InAl3STe5 in Cm, at 4.5 GPa / r2SCAN / calculated E$_{g}$ 0.8 eV
C4H4Cl2HgN2O in P21/c, at 4.5 GPa / DSH+SOC / calculated E$_{g}$ 4.8 eV
HfNi2Ru4Zn in Amm2, -2.25% biaxial strain in the (001) plane, other dimensions held / HSEsol / calculated E$_{g}$ 0.0 eV
ordered GeS$_{1.5}$Te$_{0.5}$, atomically thin sheet, +0.8% biaxial strain in its plane / LDA / calculated E$_{g}$ 0.0 eV